{"compound": "gaseous ReI4", "method": "ωB97M-V//PBE0-D3(BJ)", "remark": "a ground state's spin is unsure", "spin multiplicity of the ground state": 4}
{"compound": "ion-pair production in the gas phase (e + CHFClI → CHClI⁺ + F⁻ + e)", "method": "B2GP-PLYP-D3(BJ)//ωB97X-D3(BJ)", "remark": "not checked against measurements", "thermochemical threshold at 0 K [eV]": 9.03}
{"compound": "polar orthorhombic (Pca21) HfO2 with Ba on 3.12% of the cation sites and compensating vacancies on 1.56% of the O sites", "system": "stress-free, Hf31BaO63 SQS supercell, one configuration", "method": "HSE06", "average low-frequency dielectric constant at constant strain": 21.3, "static dielectric constant for E ∥ a (long axis), clamped cell": 19.1, "clamped static relative permittivity along b": 22.3, "clamped static relative permittivity along the polar axis c": 22.5}
{"compound": "InGaZnO4 with an amorphous structure", "system": "Ga atom (bonded to 5 O; to 6 O without the defect; 3.97 Å from the defect) at an O vacancy (charge +2; the missing O was bonded to 1 In, 1 Ga and 1 Zn; nearest metals In at 2.1 Å, Zn at 2.2 Å, Ga at 2.4 Å, Zn at 2.9 Å and Zn at 3.0 Å)", "method": "r2SCAN", "remark": "such values missed their lab check; a learned potential made the glass", "⁷¹Ga QCC (C_Q) [MHz]": 14.1, "EFG asymmetry parameter η": 0.35}
{"compound": "In2O3 with an amorphous structure", "system": "nearest metal to an H on metal at an O vacancy holding one H (charge +1)", "method": "HSE06 ΔSCF on r2SCAN geometries", "remark": "not checked against measurements; a learned potential made the glass; without the cell's charged background, about 0.2 eV higher per unit of positive charge; some sites include a lasting rearrangement of the glass", "In 3d core-level shift (CLS) averaged over 12 In sites and referenced to the mean In binding energy in the defect-free film [eV]": 0.23, "In 3d binding energy minus its mean value in the defect-free film (minimum over 12 In sites) [eV]": -0.18, "highest In 3d core-level shift among 12 In sites, relative to the mean In 3d binding energy of the defect-free film [eV]": 0.59, "In 3d XPS binding energy shift from the indium average of the defect-free film, mean of the 5 sites coordinated to 4 O and 1 H [eV]": 0.31, "In 3d XPS binding energy shift from the indium average of the defect-free film, mean of the 7 sites coordinated to 5 O and 1 H [eV]": 0.17}
{"compound": "isolated neutral Mn–Pt atom pair", "system": "spin-polarized (unrestricted), lowest state found", "method": "scalar-relativistic Hartree-Fock", "remark": "unlike r2SCAN's", "excess of α over β electrons at an interatomic distance of 1.2 Å": 3, "excess of α over β electrons at an interatomic distance of 1.3 Å": 3}
{"compound": "Pt", "space_group": "Fm-3m", "system": "coherent twin boundary on (111), under 2% compressive biaxial strain in the plane", "method": "LDA on r2SCAN geometries", "remark": "not checked against measurements", "fault energy per unit area [mJ/m²]": 118}
{"compound": "product complex of the gas-phase ligand exchange Ni(tmeda)Cl2 + AlH3 → NiH(tmeda)Cl + AlH2Cl", "system": "triplet; tmeda: tetramethylethylenediamine", "method": "ωB97X-D3(BJ)", "r(Ni–Cl) of the scissile bond [angstrom]": 4.11, "Ni–Cl Mayer BO (bond cleaved in the reaction)": 0.00, "r(Al–H) of the scissile bond [angstrom]": 1.70, "Al–H Mayer BO (bond cleaved in the reaction)": 0.56, "d(Ni–H) for the bond formed by the reaction [angstrom]": 1.74, "Mayer bond index of the Ni-H bond that the reaction creates": 0.39}
{"compound": "an N dangling bond (backed by two Ga and one Al) with O in place of the N near the interface of Al2O3 on Al0.25Ga0.75N(0001)", "system": "1.3 Å into the Al0.25Ga0.75N from interface 2, the N face, (000-1), of Al0.25Ga0.75N against Al2O3", "method": "HISS", "remark": "one site in one model; not checked against measurements", "passivation reaction energy (negative if exothermic) exchanging atoms with O2 molecules and N2 molecules (Fermi level at mid-gap of Al0.25Ga0.75N) [eV]": -4.38}
{"compound": "a-Si2N2O (NH2: 1.7 nm⁻², OH: 3.4 nm⁻², NH: 3.4 nm⁻²)", "system": "reaction Ru(tmm)(CO)3 → Ru(tmm)(CO)2* + CO (Ru(tmm)(CO)3 = tricarbonyl(trimethylenemethane)ruthenium) at a full inhibitor layer of (dimethylamino)trimethylsilane (bound by SiMe3(NMe2) + H* → SiC3H9* + C2H7N; 2.5 per nm²), lateral cell area 1.18 nm², under 10 Pa of gas", "method": "transition-state theory on ωB97M-V//r2SCAN+rVV10", "remark": "not checked against measurements; a spectator ligand has slipped on or left its metal; its edge-sharing tetrahedra may be unusually reactive; one patch of a glass that a learned potential made; the slab has a lower form; with estimated vibrations", "Ea,des of the gaseous product at 250 °C (Arrhenius) [eV]": 0.11, "log10(k_des/s⁻¹) of the gaseous product at 250 °C": 12.3}
{"compound": "amorphous multicomponent oxide with In, Ga and Zn cations in a mole ratio of 1:2:1", "system": "O atom (bonded to 2 In and 1 Ga; 2.63 Å from the defect) at an O vacancy (charge +2; the missing O was bonded to 2 In and 1 Ga; nearest metals Ga at 2.0 Å, In at 2.0 Å, In at 2.9 Å, In at 3.4 Å and Ga at 3.5 Å)", "method": "HSE06 on r2SCAN geometries", "remark": "such values missed their lab check; a learned potential made the glass; includes a lasting rearrangement of the glass", "¹⁷O NMR quadrupolar coupling parameter C_Q [MHz]": 6.08}
{"compound": "B4 OZn", "system": "As_O, charge 0, spin 1/2, about Cs symmetry, nucleus: As with 4 Zn at 2.33 to 2.35 Å, part of the defect and with the most spin", "method": "HSE06", "⁷⁵As nuclear quadrupole coupling constant [MHz]": 267, "EFG asymmetry parameter η": 0.04, "spin-up minus spin-down electron count in the atom's Voronoi cell [electrons]": 0.533, "l = 0 projected spin population in the atom's PAW sphere [electrons]": 0.002, "p-projected spin magnetization within the atom's PAW sphere [electrons]": 0.310, "d-projected spin magnetization within the atom's PAW sphere [electrons]": 0.002}
{"compound": "SiO2 on the polar planes of GaN", "system": "Ga atom (bonded to 3 N at 1.87 to 1.89 Å; 2.3 Å from the defect's centre; 1.0 Å into the GaN from the interface at the Ga face (0001) of GaN) at an O vacancy (charge +2; 1.2 Å into the amorphous SiO2 from the interface at the Ga face (0001) of GaN) in a stack", "method": "HSE06 ΔSCF", "remark": "atoms' shifts narrowly missed their lab check; one small model of the interface; atoms move off their sites", "Ga 2p CLS vs. the mean BE in the defect-free GaN interior [eV]": 1.82}
{"compound": "otherwise clean Si(001)-2×1, calculated in a cell of four dimers", "system": "reaction H* + H* → H2(g) (recombinative desorption) at neighbouring atoms of two dimers in one row (Si-H and Si-H), surface cell area 1.18 nm²", "method": "transition-state theory on RPBE//r2SCAN+rVV10", "remark": "r2SCAN+rVV10 missed its lab check on barriers; a bare dimer is flat rather than buckled in some state; a state with two lone dangling bonds may have a lower, spin-polarized form; an unconfirmed saddle", "decadic logarithm of the kinetic constant for passing over the barrier, k in s⁻¹, at 400 °C": -0.8, "decadic logarithm of the kinetic constant for passing over the barrier, k in s⁻¹, at 600 °C": 2.7, "decadic logarithm of the kinetic constant for passing over the barrier, k in s⁻¹, at 800 °C": 4.9, "decadic logarithm of the kinetic constant for passing over the barrier, k in s⁻¹, at 1000 °C": 6.4}
{"compound": "zinc blende AsGa", "system": "vacancy on As's site, in the q = +1 charge state", "method": "PBEsol (partly with r2SCAN force constants) + T-matrix", "remark": "not checked against measurements; the defect's scattering is probably a little low; a weak resonance can come from the cell's size; a lower structure may have been missed; this charge state may not be the stable one", "ν_res for phonon scattering [THz]": 1.3}
{"compound": "amorphous Al2O3 with 7.2×10¹⁴ OH/cm²", "system": "reaction [C8H17S]* + MoCl5 → Cl* + [C8H17S]MoCl4 at a full inhibitor layer of 1-octanethiol (bound by OctSH + OH* → C8H17S* + H2O; 4.5 per nm²), less one molecule per cell,, lateral cell area 1.11 nm², under 10 Pa of gas", "method": "transition-state theory on optB88-vdW//r2SCAN+rVV10", "remark": "not checked against measurements; from a constrained structure, not a true saddle; in the adsorbed product the ligand only bridges to the surface; one patch of a glass that a learned potential made; the slab has a lower form; the true top may be higher; with estimated vibrations", "log10(k_rev/s⁻¹) at 400 °C": 7.1}
{"compound": "gas-phase dissociative ionization e⁻ + SbH2(SMe) → SbH2⁺ + SMe + 2 e⁻", "method": "PBE0-D3(BJ)//ωB97X-D3(BJ)", "remark": "not checked against measurements", "thermochemical threshold at 0 K [eV]": 11.09}
{"compound": "OH-covered bixbyite-type Y2O3(111) with 3.1 nm⁻² bridge-bonded OH, after one-for-one Cl-for-OH exchange of 3.1 OH nm⁻²", "system": "surface unit cell of 1.94 nm²", "method": "HSE06//r2SCAN+rVV10", "shift of the vacuum level from the unmodified surface, relative to the potential deep in the slab [eV]": 1.80}
{"compound": "clean tungsten (110) surface", "system": "reaction [S]* + Ta(NMe2)5 → NMe2* + [S]Ta(NMe2)4* (Ta(NMe2)5 = pentakis(dimethylamido)tantalum) at a full inhibitor layer of butanethiol (bound by BuSH → C4H9* + S* + ½ H2; 2.7 per nm²), less one molecule per cell,, 1.48 nm² surface unit cell", "method": "rev-vdW-DF2//r2SCAN+rVV10", "remark": "not checked against measurements", "final-state energy with products adsorbed, relative to reactants at infinite separation [eV]": -0.07}
{"compound": "Al SIA diffusion along the Σ3(112)[1-10] STGB of CsCl-type RuAl", "method": "PBEsol", "remark": "not checked against measurements; the defect's lowest form includes an antisite, and might come apart; a path might leave an antisite behind", "lowest activation energy for migration along the boundary minus that in the bulk [eV]": 0.10, "migration barrier in the easiest direction minus the bulk's, plus the segregation energy [eV]": -1.21}
{"compound": "isolated neutral Ne–Zn atom pair", "system": "zero of energy at infinitely separated atoms, lowest electronic state obtained", "method": "scalar-relativistic Hartree-Fock", "remark": "not checked against measurements", "interaction energy at a separation of 0.15 Å [eV]": 10104.5, "interaction energy at a separation of 0.2 Å [eV]": 5761.9, "interaction energy at a separation of 0.25 Å [eV]": 3659.2, "interaction energy at a separation of 0.3 Å [eV]": 2440.2, "interaction energy at a separation of 0.35 Å [eV]": 1639.1, "interaction energy at a separation of 0.4 Å [eV]": 1132.8}
{"compound": "Cl on O's site in amorphous In-Zn oxide (In:Zn = 2:1)", "system": "charge +1, as a chloride ion, with Cl bonded to Zn at 2.33 Å, Zn at 2.54 Å, In at 2.55 Å, In at 2.64 Å", "method": "r2SCAN", "remark": "a learned potential made the glass", "largest harmonic vibrational wavenumber with only the defect atoms free to move [cm-1]": 305, "Bader charge of that Cl [e]": -0.66}
{"compound": "isolated neutral S–V atom pair", "system": "lowest state found, positive when the dipole vector (− to +) points toward V", "method": "scalar-relativistic r2SCAN", "μ(R = 0.2 Å) [D]": -1.31, "μ(R = 0.25 Å) [D]": -0.78, "μ(R = 0.3 Å) [D]": 1.72, "μ(R = 0.35 Å) [D]": 1.57, "μ(R = 0.4 Å) [D]": 1.87, "μ(R = 0.45 Å) [D]": 4.95}
{"compound": "CH3I* dissociation to CH3* + I* over the Ru/Si-terminated CsCl-type RuSi(110) slab", "method": "harmonic transition-state theory on optB88-vdW//rev-vdW-DF2", "remark": "the same calculation in rev-vdW-DF2 missed its lab check on barriers", "log10 of the rate constant of the forward reaction in s⁻¹ at 200 °C": 3.8, "log10 of the rate constant of the forward reaction in s⁻¹ at 300 °C": 5.3, "log10 of the rate constant of the forward reaction in s⁻¹ at 400 °C": 6.4, "lg(k_rev/s⁻¹) at 300 °C, site-normalised, unit coverages": -1.8, "log10 γ at 300 °C, γ = reaction probability per gas-surface collision": -3.2}
{"compound": "a-HfO2 with OH coverage of 6.7 nm⁻²", "system": "Si atom (bonded to N and 3 C) of intact adsorbed trimethyl(pyrrolidino)silane, adsorption density 0.84 nm⁻²", "method": "HSE06 ΔSCF on r2SCAN+rVV10 geometries", "remark": "its lab check passed, but had no case like this; one small patch, and a learned potential made the glass", "Si 2p3/2 XPS binding energy referred to the vacuum level of the surface before adsorption and calibrated to a single measured peak [eV]": 105.39}
{"compound": "monoclinic ZrO2", "space_group": "P21/c", "system": "Cu on Zr's site, charge +2, spin 3/2, about C1 symmetry, nucleus: Zr with 7 O at 2.04 to 2.36 Å, 2.36 Å from the atom with the most spin", "method": "HSE06", "remark": "hardly checked against measurements for such a metal; a lower, rearranged state exists; the ground state is unsure; the isotropic part is numerically unsure by about 3 MHz; the isotropic part lacks core polarization", "⁹¹Zr Fermi contact term A_iso [MHz]": 6.11}
{"compound": "dipolar dissociation (DD) channel e⁻ + SiH3(CF3) → [CF3]⁻ + [SiH3]⁺ + e⁻ (gas phase)", "method": "CCSD(T)//ωB97X-D3(BJ)", "remark": "not checked against measurements", "thermochemical threshold at 0 K [eV]": 9.97}
{"compound": "aqueous [Si(C3H2O4)(OH)4]²⁻", "system": "trigonal bipyramidal, singlet, ligand bound by 1 carboxyl O; ligand, in any protonation state: malonate", "method": "ωB97M-V/SMD//B3LYP-D4 with no outer waters", "Wiberg bond order between silicon and the coordinated carboxyl oxygen": 0.33, "min. Si–O(hydroxo) Wiberg bond order (WBO)": 0.61, "greatest Wiberg bond index from Si to a hydroxido ligand": 0.72}
{"compound": "clean molybdenum (110) surface", "system": "Mo(CO)6 adsorbed on a full inhibitor layer of trimethoxy(propyl)silane (bound by Si(nPr)(OMe)3 → SiC5H13O2* + CH2O* + ½ H2; 2.0 per nm²), 1.54 nm² surface unit cell", "method": "rev-vdW-DF2//r2SCAN+rVV10", "remark": "not checked against measurements", "non-dissociative adsorption energy (negative if bound) [eV]": -0.47}
{"compound": "Cu2O(100) with a bridging OH density of 5.6 nm⁻², as a model of the native oxide on Cu", "system": "reaction O-H* + SiMe2(NMe2)2 → O-SiMe2(NMe2)* + HNMe2 (SiMe2(NMe2)2 = bis(dimethylamino)dimethylsilane), lateral cell area 1.43 nm², under 10 Pa of gas", "method": "transition-state theory on HSE06-D3(BJ)//r2SCAN+rVV10", "remark": "r2SCAN+rVV10 missed its lab check on sticking probabilities", "Arrhenius activation energy of the surface reaction starting from the adsorbed state at 250 °C [eV]": 1.03, "log10[k(250 °C)/s⁻¹] for the adsorbed precursor state reacting": 2.3, "log10(k_rev/s⁻¹) at 250 °C": -6.4, "lg of the reactive collision probability at the surface at 250 °C": -7.4}
{"compound": "orthorhombic Si2Ti", "space_group": "#70", "system": "Ga_Si", "method": "optB86b-vdW on r2SCAN geometries", "remark": "not checked against measurements", "solution energy of Ga relative to bulk Ga and bulk Si [eV]": 0.51}
{"compound": "aqueous cleavage of the Hf-N bond of Hf(NH2)3-NHHf(NH2)3 (a cluster model of a nitrogen-rich nitride of Hf) by H2O2 (keeping its O-O bond)", "system": "3 additional explicit water molecules, 1 M etchant, pathway in which the metal first binds the incoming group", "method": "ωB97M-V/SMD//B3LYP-D4", "remark": "this method missed its lab check; includes the metal's uptake of water; the metal may hold too few waters; forms with a further bridge, which can be much lower, were left out", "electronic energy of the product complex relative to the isolated reactants [kJ/mol]": -561.5}